First-principles data

Compound  Space group  Case  Theory  Ionization energy [eV]
Li2SeO4·H2O  P21  (20-1) surface, ending in 2 H (out of O2H2) over O (out of O2H2), O, LiO, LiSe, H2O (out of O2H2), 2 O, 2 O (out of O2H2) and LiSe, from the bulk band edges  HSE06  8.54